Within LAK, Lu2ZnS4 (Fd-3m) is found to have a mean electron mass of 0.28 m_e.
ZnMg₃Si₂O₈ (R3̄m) ((0001) plane strained biaxially by +1.6%) was studied in PBEsol, where its mean electron mass equals 0.32 m_e.
Bi3AlO6 (Imm2) was studied in PBEsol, where its mean electron mass equals 0.79 m_e.
Within vdW-DF, anatase HfO2 (I41/amd) (+1% biaxial strain in the (001) plane) is found to have a mean electron mass of 0.63 m_e.
Within PBEsol, GeSnO4 (P-421m) is found to have a mean electron mass of 0.19 m_e.
Within PBE, Al2PAs (P3m1) (remark: doubtful) is found to have a mean electron mass of 0.33 m_e.
Within LDA, a two-dimensional (2D) nanosheet of PbSe (in-plane ε_xx = ε_yy = +1%) is found to have a mean electron mass of 0.11 m_e.
Within vdW-DF-cx, Li4NaF5 (I4/mmm) (+2.25% shear strain between [001] and [100]) is found to have a mean electron mass of 0.79 m_e.
Mg₄Cd₃O₇ (Imm2) (+0.5% axial strain in the [010] direction) was studied in LDA, where its mean electron mass equals 0.23 m_e.
MoW₃Se₆Te₂ (Pm) ((001) plane strained biaxially by -2.4%) was studied in GLLB-SC (remark: doubtful), where its mean electron mass equals 0.42 m_e.
Within PBEsol, AlFeBi₂O₆ (R3) (remark: not the ground state; doubtful) is found to have a mean electron mass of 5.33 m_e.
Within PBEsol, ordered Hf₀.₂₅Zr₀.₇₅O₂ (Amm2) ((001)-plane biaxial strain: -3%, cell clamped out of plane) is found to have a mean electron mass of 0.84 m_e.
Ge3N4 (P31c) (+2.4% uniaxial strain along [0001]) was studied in LDA, where its mean electron mass equals 0.26 m_e.
Within PBEsol, YGe₂NbO₈ (I4̄) (remark: doubtful: the k-points may have missed a band edge, or a crossing of bands) is found to have a mean electron mass of 1.90 m_e.
Within WC, MoZn₃N₄ (Pmc2₁) is found to have a mean electron mass of 0.80 m_e.
BaCdF4 (R-3m) was studied in PBEsol, where its mean electron mass equals 0.52 m_e.
Zr₃Si₅C₈ (P3m1) was studied in PBE, where its mean electron mass equals 0.88 m_e.
Within r2SCAN, NbPb₂AlO₆ (I4mm) (Amm2 site ordering, fraction of unlike pairs = 100%) (remark: doubtful) is found to have a mean electron mass of 0.67 m_e.
Al₂B₃N₃P₂ (Cm) was studied in LAK, where its mean electron mass equals 0.49 m_e.
ordered GeS₀.₅Se₀.₅ (P2₁/m) (-0.8% axial strain in the [100] direction) was studied in PBE, where its mean electron mass equals 0.24 m_e.
A sheet of Sb2Se2Te (-1.6% biaxial strain in its plane) was studied in LDA, where its mean electron mass equals 0.11 m_e.
Al₂B₂N₃As (Pmm2) (at the lattice parameters of Al₂B₂N₃P) was studied in PBE, where its mean electron mass equals 0.32 m_e.
ordered AlTe₀.₅Se₀.₅ (P6̄m2) was studied in r²SCAN+D4, where its mean electron mass equals 0.48 m_e.
A two-dimensional (2D) nanosheet of MoSe₂ was studied in PBEsol+SOC, where its mean electron mass equals 0.49 m_e.
Within r²SCAN+rVV10+SOC, ordered Sn₀.₅Ge₀.₅C₇ (P4̄2m) (remark: doubtful) is found to have a mean electron mass of 0.43 m_e.
SrBaOS (P4/mmm) was studied in MS2 (remark: doubtful), where its mean electron mass equals 0.47 m_e.
Within PW91, PbCdF4 (P4/mmm) (+3% uniaxial strain along [110], other dimensions held) is found to have a mean electron mass of 0.52 m_e.
Ti₂SrSnO₆ (Fm3̄m) was studied in LDA, where its mean electron mass equals 0.56 m_e.
GeZnO₂ (P3m1) was studied in PBE, where its mean electron mass equals 0.36 m_e.
Within PBEsol+D3, H₁₂CuSnN₂O₆ (P1̄) ((100) plane strained biaxially by +1.5%) is found to have a mean electron mass of 3.36 m_e.
ordered Ge₀.₅Si₀.₅O₂ (C2) (at 6 GPa) was studied in r²SCAN+D3(BJ), where its mean electron mass equals 0.53 m_e.
Within PBE, AlGa₂YN₄ (Pm) is found to have a mean electron mass of 0.18 m_e.